First-principles data

Compound	Case	Method	Remark	Result
the 180° domain wall on (010) in polar orthorhombic (Pca21) HfO2	with the tetragonal pattern kept and the polar layers shifted by half a cell, strained across the polar axis by -1.5% along a and 0% along b	r2SCAN+rVV10	not checked against measurements	theoretical band gap (of a single domain, on the supercell's k-mesh) 4.98 eV; theoretical band gap (with the walls, on the supercell's k-mesh) 4.92 eV; VBM position relative to the single-domain VBM 0.06 eV; ΔEc relative to a single domain 0.00 eV
h-BN-like Al0.67Sc0.33N with 8.33% Ga substitution on the cation sublattice, layers constrained to be planar	epitaxially strained to the (0001) plane of the wurtzite phase at -1% biaxial strain, single Al28Sc16Ga4N48 SQS	r2SCAN+rVV10	the same calculation in HSE06 missed its lab check	theoretical band gap (counting any defect levels) 1.90 eV
Gd:Hf0.5Zr0.5O2 in the antipolar Pbca phase, 6.25 cation% Gd, with compensating V_O on 1.56% of O sites	Hf15Zr15Gd2O63 SQS supercell, one configuration, matched to the polar phase's (111) plane at +1% biaxial strain, own lowest-energy orientation	HSE06 on r2SCAN+rVV10 geometries	not checked against measurements; 4f levels left out	theoretical band gap (counting any defect levels) 5.10 eV
Ce-doped tetragonal Hf0.5Zr0.5O2 (P42/nmc) with 12.5% of the cation sites substituted	Hf14Zr14Ce4O64 SQS supercell, one configuration, matched to the polar phase's (111) plane at 0% biaxial strain, own lowest-energy orientation	r2SCAN+rVV10	not checked against measurements; the tetragonal cell is distorted, and is tetragonal only on average	theoretical band gap (counting any defect levels) 2.46 eV